r²SCAN run on Ba2SrZnS4 (Cmmm) finished: density ρ = 3.984 g/cm3, mean nearest-neighbour (NN) spacing = 2.823 Å, unit-cell parameter a = 8.646 Å, length of lattice vector b = 13.04 Å, c lattice constant = 4.110 Å, average of the 6 shortest interatomic distances from the Zn site = 3.009 Å
GGA-PBEsol run on tetragonal LaRu2Si2N (I4/mmm, #139) finished: average volume per atom = 16 Å³ per atom
r²SCAN run on tetragonal Hf4W (I4/m, #87) (remark: without LO-TO splitting) finished: top zone-centre optical mode = 160 1/cm
GGA-PBEsol run on monoclinic InHgBi2P2 (Pm, #6), on the lattice of InHgBi2As2 finished: frequency of the lowest Γ-point optical mode (negative values denote imaginary frequencies) = 41.23 1/cm
r2SCAN+SOC run on trigonal TaNbSSe3 (P3m1, #156) (remark: doubtful: it includes the strain energy of another functional's geometry) finished: formation enthalpy = -1.0 eV atom⁻¹
PBEsol+D3(BJ) run on orthorhombic CaO4Br2 (Ccce, #68) (remark: doubtful: it relaxed to a cell whose proportions differ from the given one's by over 8%) finished: hole conductivity effective mass (directional harmonic mean) = 1.941 m_0, G_VRH = 27.48 GPa, VRH-averaged elastic modulus E = 68.68 GPa, ν (Hill average) = 0.250
r²SCAN run on trigonal Cs3RbNa2As2 (P3m1, #156) finished: m_e* = 0.17 m_0
PET-OMat-S (machine-learned potential) run on cubic LiTiPtTl (F-43m, #216) finished: G_VRH = 41.53 GPa, VRH-averaged elastic modulus E = 111.5 GPa, single-crystal elastic constant C11 = 143.6 GPa, single-crystal elastic constant C12 = 105.0 GPa, single-crystal elastic constant C44 = 68.94 GPa, ν (Hill average) = 0.342
r²SCAN run on D022 TaAl3, +2.25% shear strain between [100] and [001] finished: DOS near E_F (about ±0.2 eV) = 0.150 states/eV per atom, Fermi velocity averaged over the Fermi surface = 3.364 10⁵ m/s, energy difference ΔE with respect to the unstrained lattice = 2.885 meV per atom, shear stress = 2.630 GPa
r²SCAN run on TiZr4 (R-3m) finished: average volume per atom = 22 Å³ per atom
r²SCAN run on Nb4GaSiN2 (P-6m2) finished: density ρ = 7.403 g/cm3, mean nearest-neighbour (NN) spacing = 2.310 Å, unit-cell parameter a = 3.184 Å, c lattice constant = 12.71 Å, average of the 3 shortest interatomic distances from the Nb site = 2.175 Å
PET-OMat-S (machine-learned potential) run on monoclinic Ti2Ni3 (C2/m, #12) finished: formation enthalpy = -0.4 eV atom⁻¹
r²SCAN run on Co4Al3Si (Im-3m) finished: computed energy gap = 0.0 eV
GGA-PBEsol run on tetragonal SrCa2Au (P4mm, #99) (remark: without LO-TO splitting) finished: top zone-centre optical mode = 176 1/cm
vdW-DF-C09 run on tetragonal CaMg2H6 (P4/mmm, #123), on the lattice of SrMg2H6 finished: frequency of the lowest Γ-point optical mode (negative values denote imaginary frequencies) = 119.3 1/cm
GGA-PBEsol run on InGa5BP7 (R3m) finished: frequency of the lowest Γ-point optical mode (negative values denote imaginary frequencies) = 41.47 1/cm
GGA-PBEsol run on orthorhombic Ta2NiIrPt2Zn2 (C222, #21), +1.6% biaxial strain in the (001) plane finished: frequency of the lowest Γ-point optical mode (negative values denote imaginary frequencies) = 61.87 1/cm
GGA-PBEsol run on rhombohedral MgLa2HfO6 (R3, #146) finished: static dielectric constant ε_0 = 56
GGA-PBEsol run on In2MnMgF6 (Fm-3m) finished: B_0 = 75 GPa
MACE-MPA-0 (machine-learned potential) run on LiAgPb2Cl6 (R3) (remark: without LO-TO splitting) finished: top zone-centre optical mode = 220 1/cm
GGA-PBEsol run on BaNb2O6 (C2/m) finished: B_0 = 89 GPa
r²SCAN run on InGaN2 (R-3m), +0.8% biaxial strain in the (10-10) plane finished: energy difference ΔE with respect to the unstrained lattice = 1.516 meV per atom, avg. in-plane stress (+ = tension) = 2.909 GPa
HISS+SOC run on monoclinic Ba2MnH7 (Cm, #8) finished: m_e* = 0.70 m_0
r2SCAN+D3(BJ) run on HfZrS2Te2 (Cm), +2% biaxial strain in the (100) plane finished: unit-cell parameter a = 13.98 Å, length of lattice vector b = 3.902 Å, c lattice constant = 6.705 Å, density ρ = 5.837 g/cm3, mean nearest-neighbour (NN) spacing = 2.666 Å, shortest S–X distance (X in the first shell) = 2.524 Å
HSE run on monoclinic Mg6Se4TeS (Cm, #8) finished: computed lowest direct bandgap = 2.778 eV, hole conductivity effective mass (directional harmonic mean) = 0.566 m_0
HSE06+D3(BJ) run on beta-SeO2 finished: frequency of the lowest Γ-point optical mode (negative values denote imaginary frequencies) = 42.95 1/cm
DD-RSH-CAM run on monoclinic MgCdZn2TeS3 (Cm, #8) finished: computed energy gap = 2.6 eV
DD-r2SCANH run on orthorhombic Ca2CdTe2S (Immm, #71), on the lattice of Ca2MgTe2S finished: computed lowest direct bandgap = 2.718 eV
HSE run on monoclinic Sr6Se3TeS2 (C2/m, #12), on the lattice of Ba6Se3TeS2 (remark: without LO-TO splitting) finished: top zone-centre optical mode = 167 1/cm
HSE run on tetragonal LaAgMgCd4 (P4/mmm, #123) finished: frequency of the lowest Γ-point optical mode (negative values denote imaginary frequencies) = 25.67 1/cm
r²SCAN run on monoclinic CuVO3 (Cm, #8) finished: formation enthalpy = -1.9 eV atom⁻¹
DFT-LDA run on tetragonal Ir4Pt2NiRhAl4 (I4mm, #107) finished: DOS near E_F (about ±0.4 eV) = 0.851 states/eV per atom, E_mix (ref. Ir2PtNiAl2 and Ir2PtRhAl2, both P4mm) = 18.70 meV per atom